Calculated properties

Calculations on tetrakis(dimethylamido)hafnium adsorbed on a full inhibitor layer of (dimethylamino)trimethylsilane (bound by SiMe3(NMe2) + H* → SiC3H9* + C2H7N; 3.0 per nm²) on monoclinic ZrO2(-111), hydroxylated (4.5 bridging OH per nm²) (slab cell with a surface area of 1.33 nm²) with optB88-vdW//r²SCAN+rVV10 (remark: not checked against measurements) yield a molecular ΔE_ads (negative for binding) of -0.92 eV.
Calculations on bis(cyclopentadienyl)cobalt adsorbed on amorphous SiO2 with 4.1 OH per 100 Å² of surface (slab cell with a surface area of 1.45 nm²) with r²SCAN+rVV10 (remark: not checked against measurements; one patch of a glass that a learned potential made; the slab has a lower form) yield a molecular ΔE_ads (negative for binding) of -0.90 eV.